First-principles data

| Crystal | Symmetry | Case | Functional | Remark | Work function [eV] |
|---|---|---|---|---|---|
| Hf6CuAs2 | P-62m | (10-10) surface, 19.0 Å film | v2-sregTM | - | 3.9 |
| Mn2Rh3Ge | P-3m1 | (11-20) surface, 4.2 Å film | DFT-PBEsol | - | 4.7 |
| NbTa2P3 (10-10) surface | No. 155 | 9.9 Å thick | TM | - | 4.2 |
| Hf4RuZn3 | P4/mmm | (110) surface, 11.5 Å film | DFT (LDA) | - | 4.0 |
| Mo2VCsO8 | - | slab cut parallel to the (10-10) plane, approx. thickness 15 Å, Cr instead of the outermost Mo | DFT-r2SCAN | - | 5.2 |
| Ga2AgSc2 (010) surface | No. 12 | 4.2 Å thick | r²SCAN+SOC | - | 3.9 |
| Ni2TiHf (010) surface | No. 11 | 4.0 Å thick | MS1 | - | 4.1 |
| B1 NpSb (001) surface | - | 12.2 Å thick | DFT-PBEsol | - | 4.3 |
| V2Nb4C3 (10-10) surface | No. 157 | 9.1 Å thick | DFT-HSE06 | - | 3.3 |
| GeTiTe3 | - | I substituting for Te in a sheet, 1 in 24 | DFT-PBEsol | - | 4.5 |
| Co5Cr (100) surface | No. 12 | 3.7 Å thick | DFT-r2SCAN | doubtful | 4.3 |
| Ni2PtCo (100) surface | No. 119 | 7.2 Å thick | DFT-HSE06 | doubtful: the run may have ended in a false, metastable or unconverged electronic or spin state | 4.2 |
| LiH2N | - | neutral Li monovacancy in a sheet, calculated in a cell of 48 atoms | DFT-PBEsol | - | 4.6 |
| SrScP | P4/nmm | (100) surface, 10.4 Å film | DFT-PBEsol | - | 3.2 |
| TiDyGe | - | slab cut parallel to the (001) plane, approx. thickness 8 Å, Lu instead of the outermost Dy | HSEsol | - | 3.1 |
| InCuRhZr | - | slab cut parallel to the (110) plane, approx. thickness 9 Å, Ag instead of the outermost Cu | DFT-PBEsol | - | 4.2 |
| PdScY (001) surface | No. 62 | 16.6 Å thick | MS1 | - | 2.7 |
| InLiSe2 (10-10) surface | No. 166 | 11.2 Å thick | optB88-vdW | - | 5.5 |
| Pt4Co3W2 (100) surface | No. 12 | 12.1 Å thick | vdW-DF2 | - | 4.7 |
| PtU2C2 (110) surface | No. 139 | 4.9 Å thick | MVS | - | 2.5 |
| Fe3S | I-4 | (100) surface, 8.9 Å film | GAM | doubtful | 4.3 |
| BaMgZn2Ga2 | P-3m1 | (11-20) surface, 8.8 Å film | r²SCAN+SOC | - | 3.4 |
| SnPd2La2 | - | slab cut parallel to the (100) plane, slab thickness of about 12 Å, indexed in the ordered cell, La atoms nearest the surface replaced with Y | DFT-r2SCAN | - | 3.1 |
| W2Ti2CN (100) surface | No. 119 | 6.3 Å thick | DFT-r2SCAN | - | 4.0 |
| Sc5SiS5 (100) surface | No. 12 | 11.0 Å thick | DFT-PBEsol | - | 3.8 |
| Co5Ti (100) surface | No. 65 | 3.5 Å thick | r²SCAN+SOC | doubtful | 4.1 |
| NdTe3 | No. 63 | isolated sheet, 1L | rVV10 | doubtful | 5.2 |
| LaCaSi2 | - | slab cut parallel to the (001) plane, slab thickness of about 13 Å, surface indexed in the ordered cell | DFT-HSE06 | - | 3.7 |
| GaOsNbMg (110) surface | No. 216 | 11.0 Å thick | DFT-HSE06 | - | 4.2 |
| Sn5As4P (001) surface | No. 139 | 14.2 Å thick | DFT-HSE06 | doubtful | 4.2 |
| PdNbTiHf (110) surface | No. 99 | 11.5 Å thick | DFT-PBEsol | - | 4.2 |
| InPd2Y2 (100) surface | No. 127 | 7.7 Å thick | DFT-r2SCAN | - | 3.1 |